Simulation summary

Calculations on an O vacancy near the interface of amorphous Al2O3 on amorphous In3GaZn2O8 (5.2 Å into the amorphous Al2O3 from interface 1) with TASK (remark: one site in one model; one charge is only metastable; the same calculation in HSE06 missed its lab check) yield an ε(+1/0) − E_VBM, a-In3GaZn2O8 of 2.61 eV. Calculations on an O vacancy with added 2 H near the interface of amorphous HfO2 on amorphous In3GaZn2O8 (0.0 Å into the amorphous HfO2 from interface 2) with TASK (remark: one site in one model; the glass itself may hold the carrier; the passivant doesn't stay bonded at the defect; a nearby site is lower; a lower state of another sort isn't counted; includes a wider rearrangement of the stack; the same calculation in HSE06 missed its lab check) yield an ε(+4/+2) − E_VBM, a-In3GaZn2O8 of 1.52 eV.